r2SCAN run on La8IrRuZn6 (Cmmm, No. 65), pressure: 2 GPa finished: volume per atom = 24.5 Å^3/atom
PBEsol run on Cs2AgGeBr5Cl (I4mm, No. 107) finished: volume per atom = 30.3 Å^3/atom
HSE06 run on ordered Cd0.5Zn0.5Te (P-4m2, No. 115), uniaxial [110] strain of +2% finished: calculated lowest direct band-gap energy E_dir = 1.688 eV, median optical transition energy E_med = 5.239 eV, E(ε) − E(0) = 1.246 meV per atom, uniaxial stress (tension positive) = 0.690 GPa
HSE06 run on Rb2K2AuBr2Cl (P2/m) finished: E_form = -1.52 eV per atom
HSE06+D3(BJ) run on V3O4Se2 (P3m1, No. 156) finished: net spin moment = 0.38 μ_B/atom
EAM (force field) run on ordered Zr0.5Ti2.5Fe2Cu (I4/mmm, No. 139) finished: volume per atom = 14.5 Å^3/atom
LDA run on LaFe2Sn (P6_3/mmc, No. 194) finished: incompressibility = 89 GPa
r²SCAN+rVV10 run on Hf3Zr3NiSb2 (P-62m, No. 189) finished: density of states within about 0.2 eV of the Fermi energy = 0.607 states/eV per atom